Simulation summary

formula	symmetry	case	functional	remark	result
W	Im-3m	substitutional Cu on the W site at the 1/2⟨111⟩ edge dislocation, b = 1/2⟨111⟩, line direction ⟨112⟩, slip plane (110), defect spacing of 7.7 Å along the line	r2SCAN on PBEsol geometries	this method missed its lab check	binding energy to the dislocation (positive = attractive) 1.62 eV
hydrolysis of the Si–O bond in Si(OH)3-OTi(OH)3 (titanium silicate cluster model) by water in aqueous solution	-	associative route in pure H₂O, 3 explicit waters in addition to the reactants	PBE0-D3(BJ)/SMD//B3LYP-D4	this method missed its lab check; includes the metal's uptake of water; the metal may hold too few waters; forms with a further bridge, which can be much lower, were left out	free energy of the pre-reaction complex with respect to the isolated reactants at 25 °C -4.5 kJ/mol; free energy of the adduct intermediate relative to the isolated reactants at 25 °C 59.2 kJ/mol; ΔG of the product complex vs. separated reactants (25 °C) 15.9 kJ/mol
SiC	P63mc	single Shockley stacking fault (4,2) on (0001), 6H polytype, Zhdanov numbers counted towards the Si face, under 3% compressive strain along the plane's normal, counting the work against that constant stress, repeated every 44 Å	TASK on r2SCAN geometries	not checked against measurements; a shift away from the gap comes only from the repetition	calculated bandgap narrowing 0.245 eV; ΔEv relative to the perfect crystal -0.010 eV; conduction band offset relative to the perfect crystal (positive upward) -0.255 eV
clean RuAl(110)	-	Ru atom (in C8H10O2Ru; bonded to 6 C, and to 2 Al of the surface) of reacted tricarbonyl(2,3-dimethylbutadiene)ruthenium (split into C8H10O2Ru (on Al and Ru) and CO (on Ru)), at a coverage of 1.00/nm²	RPBE ΔSCF on r2SCAN+rVV10 geometries	not checked against measurements; other products may be lower; less sure for a transition metal in a compound	core-level Ru 3d5/2 binding-energy shift (relative to Ru bonded to 7 C in gaseous Ru(dmbd)(CO)3, after adding the adsorbate-free surface's work function) -2.85 eV
glassy InGaZnO4	-	Zn atom (bonded to 4 O at 1.92 to 2.03 Å), pristine, quenched model 5	r2SCAN meta-GGA	such values missed their lab check; a learned potential made the glass	zinc-67 quadrupolar coupling C_Q 14.7 MHz; asymmetry parameter η of the electric field gradient tensor 0.83
Si0.5Ge0.5(100)-(2×1), with one H on each dimer atom	-	etch step (*Ge)(*GeH)(*Si)SiF + HF(g) + H2O(g) → (*Ge)(*Si)SiF2 + *GeH2 + H2O(g) (HF breaking the Si-Ge dimer bond, with H2O as the proton's relay), at a site where one Si atom starts bonded to F at 1.61, Si at 2.36, Ge at 2.39, Ge at 2.45 Å, 1.22 nm² cell	RPBE//r2SCAN+rVV10	r2SCAN+rVV10 missed its lab check on barriers; a higher saddle may lie on the way; a lower path may exist; one random arrangement of the alloy; the saddle covers only a later part of the step; the saddle covers only part of the step	reverse barrier height referenced to the adsorbed products 1.79 eV
F_O defect in a-In-Zn-O (In/Zn = 1/3)	-	former O site (4 × Zn, originally 1.92, 1.96, 1.99, 2.02 Å), EF at CB edge, vs. 1/2 F2 and 1/2 O2	HSE06 hybrid DFT	a learned potential made the glass; not checked against measurements; one site in one model; includes a lasting rearrangement of the glass	defect formation energy, q = +1 -1.63 eV; defect formation energy, q = -1 1.09 eV
cleavage of the Si–Si bond in the Si cluster model SiH2(OH)-SiF3 by aqueous F⁻	-	extra explicit waters: 3, etchant: 1 M, mechanism: associative	ωB97M-V/C-PCM//B3LYP-D4	this method missed its lab check	effective activation Gibbs energy at 25 °C (maximum rise above the lowest preceding minimum, reactants included) 23.6 kJ/mol; log₁₀(k_TST/s⁻¹) per bond (25 °C, [etchant] = 1 M) 8.7